First-principles data

α-cristobalite SiO2(101) with 4.9 single silanols per nm², band of the antisymmetric C-H stretch of CH3 bonded to N (the lower in wavenumber of 2 such; 2 modes per cell) at the reacting site after the step O-H* + SiMe2(NMe2)2 → O-SiMe2(NMe2)* + HNMe2, 1.6 nm² cell; rev-vdW-DF2 (remark: such values missed their lab check in r2SCAN+rVV10; the product may have lower forms); intensity-weighted centroid of the harmonic frequencies 2958 cm⁻¹
monoclinic hafnium(IV) oxide, Ta_Hf–Si_Hf pair, charge +1, C1 symmetry, local vibrational mode: the 2nd highest of 2, mainly a stretch of O-Si; RPBE at r2SCAN's lattice (remark: its lab check passed, but had no case like this; may lie within the host's longitudinal optical band); vibrational frequency in the harmonic approximation 835 cm⁻¹